Calculated properties

Within DFT (PBEsol), Ni2MnSb (P42/mmc) is found to have an E_form of 0.05 eV atom⁻¹.
Within r2SCAN meta-GGA, ordered ZnSe0.25S0.25Te0.5 (Ama2) is found to have an E_form of -0.70 eV atom⁻¹.
W2Ru2Cu3Ni (Cm) was studied in HSE06 hybrid DFT (remark: doubtful: it includes the strain energy of another functional's geometry), where its E_form equals 0.28 eV atom⁻¹.
Within SCAN+rVV10, TiNbBi (P4/nmm) is found to have an E_form of -0.11 eV atom⁻¹.